First-principles data

| crystal | space group | functional | result |
|---|---|---|---|
| tetragonal Rb2SnI2Cl2 | I4/mmm | r²SCAN+rVV10 | Sn–Cl nearest-neighbor distance 2.74 angstrom; Sn–I nearest-neighbor distance 3.14 angstrom; Rb–Cl nearest-neighbor distance 3.61 angstrom |
| tetragonal AgAl2Te4 | P-42m | r²SCAN+rVV10 | Al–Te nearest-neighbor distance 2.62 angstrom; Ag–Te nearest-neighbor distance 2.76 angstrom |
| Rb2InTiI6 | P-1 | r²SCAN+U+rVV10 | Ti–I nearest-neighbor distance 2.81 angstrom; In–I nearest-neighbor distance 3.30 angstrom; Rb–I nearest-neighbor distance 3.69 angstrom |
| triclinic CaMo2O5(SeO3)2 | P-1 | r²SCAN+rVV10 | Se–O nearest-neighbor distance 1.66 angstrom; Mo–O nearest-neighbor distance 1.71 angstrom; Ca–O nearest-neighbor distance 2.35 angstrom |
| Sc6P2Te3Se | C2/m | DFT-r2SCAN | Sc–P nearest-neighbor distance 2.57 angstrom; Sc–Se nearest-neighbor distance 2.73 angstrom; Sc–Te nearest-neighbor distance 2.92 angstrom |
| YCo4Si6 | I-42m | DFT-r2SCAN | Co–Si nearest-neighbor distance 2.18 angstrom; Y–Co nearest-neighbor distance 2.89 angstrom |
| monoclinic MgAg6Al3 | P2_1/m | DFT-r2SCAN | Ag–Al nearest-neighbor distance 2.68 angstrom; Mg–Ag nearest-neighbor distance 2.85 angstrom; first-neighbor distance r(Ag–Ag) 2.86 angstrom |
| monoclinic VS3O9 | Cc | r²SCAN+U | S–O nearest-neighbor distance 1.42 angstrom; V–O nearest-neighbor distance 2.05 angstrom |
| orthorhombic Rb2Co2O3 | Pnma | r²SCAN+U | Co–O nearest-neighbor distance 1.82 angstrom; Rb–O nearest-neighbor distance 2.85 angstrom |
| monoclinic Rb3Ba2US6 | C2/m | r²SCAN+rVV10 | U–S nearest-neighbor distance 2.66 angstrom; Ba–S nearest-neighbor distance 3.13 angstrom; Rb–S nearest-neighbor distance 3.27 angstrom |
| cubic He | Fm-3m | r²SCAN+rVV10 | first-neighbor distance r(He–He) 4.55 angstrom |
| orthorhombic WNi2Rh | Pnma | DFT-r2SCAN | W–Ni nearest-neighbor distance 2.52 angstrom; Ni–Rh nearest-neighbor distance 2.57 angstrom |
| tetragonal YInWO6 | P4_2nm | DFT-r2SCAN | W–O nearest-neighbor distance 1.90 angstrom; In–O nearest-neighbor distance 2.15 angstrom; Y–O nearest-neighbor distance 2.21 angstrom |
| orthorhombic K2CuCrSe4 | Fddd | r²SCAN+rVV10 | Cr–Se nearest-neighbor distance 2.28 angstrom; Cu–Se nearest-neighbor distance 2.39 angstrom; K–Se nearest-neighbor distance 3.35 angstrom |
| tetragonal CaCrRuP2 | I-4m2 | DFT-r2SCAN | Cr–P nearest-neighbor distance 2.35 angstrom; Ru–P nearest-neighbor distance 2.35 angstrom; Ca–P nearest-neighbor distance 3.09 angstrom |
| Ba4PtSn | C2/c | DFT-r2SCAN | Ba–Pt nearest-neighbor distance 3.19 angstrom; Ba–Sn nearest-neighbor distance 3.55 angstrom |
| La2EuSi2 | P4/mbm | DFT-r2SCAN | first-neighbor distance r(Si–Si) 2.41 angstrom; Eu–Si nearest-neighbor distance 3.21 angstrom; La–Si nearest-neighbor distance 3.24 angstrom |
| Sc3PdZn3Ge2 | P-62m | DFT-r2SCAN | Zn–Ge nearest-neighbor distance 2.57 angstrom; Pd–Zn nearest-neighbor distance 2.58 angstrom; Sc–Pd nearest-neighbor distance 2.78 angstrom |
| trigonal C12H24Br8Fe2N24Zn | P-3 | r²SCAN+rVV10 | C–H nearest-neighbor distance 1.08 angstrom; first-neighbor distance r(N–N) 1.29 angstrom; C–N nearest-neighbor distance 1.32 angstrom; Zn–N nearest-neighbor distance 2.15 angstrom; Fe–Br nearest-neighbor distance 2.33 angstrom |
| rhombohedral KBa2Os3O12 | R-3m | DFT-r2SCAN | Os–O nearest-neighbor distance 1.78 angstrom; Ba–O nearest-neighbor distance 2.66 angstrom; K–O nearest-neighbor distance 2.78 angstrom |
| hexagonal Y3Mg3RhAu2 | P-62m | DFT-r2SCAN | Mg–Rh nearest-neighbor distance 2.73 angstrom; Mg–Au nearest-neighbor distance 2.89 angstrom; Y–Rh nearest-neighbor distance 2.99 angstrom |
| tetragonal La4Mg3Ge | P4/mmm | DFT-r2SCAN | first-neighbor distance r(La–La) 3.06 angstrom; La–Ge nearest-neighbor distance 3.21 angstrom; La–Mg nearest-neighbor distance 3.42 angstrom |
| rhombohedral Rh10BP4 | R-3m | DFT-r2SCAN | Rh–B nearest-neighbor distance 2.16 angstrom; Rh–P nearest-neighbor distance 2.30 angstrom |
| monoclinic Ba8PdAgAu2 | P2/m | DFT-r2SCAN | Ba–Pd nearest-neighbor distance 3.19 angstrom; Ba–Au nearest-neighbor distance 3.27 angstrom; Ba–Ag nearest-neighbor distance 3.35 angstrom |